With DFT (r2SCAN), we obtain for tetragonal Ag5 Zr1 [P4/mmm] a crystal density of 9.650 g cm⁻³, an average nearest-neighbor distance of 2.899 Å and a mean Zr–neighbor distance (12 nearest neighbors) of 3.014 Å. Calculations on In3GaO6 [R3] with r²SCAN+D3(BJ)-ATM yield a formation energy of -1.90 eV per atom. With hybrid DFT (HSE06), we obtain for monoclinic Co5 Ir1 [C2/m] a DOS near E_F (about ±0.2 eV) of 0.248 states/eV per atom, a DOS spin polarization near E_F of -17.16 % and a largest single-site spin moment (m_max) of 2.279 Bohr magnetons. With DFT-PBEsol, we obtain for orthorhombic Al6 Fe3 Hf1 Ti2 [Imm2] a Θ_D (elastic) of 438.6 K. Calculations on β-aluminum titanate (-1.2% [010] uniaxial strain) with rigid-ion Morse (force field) (remark: doubtful: it relaxed to a cell whose proportions differ from the given one's by over 8%) yield an average volume per atom of 10.2 Å^3/atom. Calculations on trigonal Fr1 Li3 S2 [P-3m1] with DFT-PBEsol yield a formation energy of -0.98 eV per atom. Calculations on tetragonal Cd1 K2 S4 Sn1 [I-42m] ((110) biaxial strain, ε = +1.5%) with DFT (r2SCAN) yield a lowest zone-center optical phonon frequency (negative if imaginary) of 63.89 cm^-1, a mean high-frequency relative permittivity of 4.446 and a long-wavelength index of refraction (isotropic average) of 2.108. With DFT (r2SCAN), we obtain for triclinic Au2 In7 Sn1 [P1] an average volume per atom of 25.0 Å^3/atom.